When a neutral vacant copper site (Va_Cu) in Al₄CuRh₃ [Pmmm, No. 47] (periodic cell with 32 atoms) is calculated with PBEsol, the density of states within about 0.4 eV of the Fermi level is 0.366 states/eV per atom.